First-principles data

* H-covered Ag(111) at a coverage of 27.8 H atoms/nm², starting from the clean surface, 0.86 nm² surface cell: r2SCAN+rVV10 (remark: a rebuilt layer, which a real surface needn't reach; from a provisional projection) ⟨ICOHP⟩ of intact Ag–Ag back bonds, before modification, surface Ag sites taking up 3 added H -0.61 eV, post-modification mean ICOHP of surviving Ag-Ag back bonds at surface Ag bonded to 3 added H -0.53 eV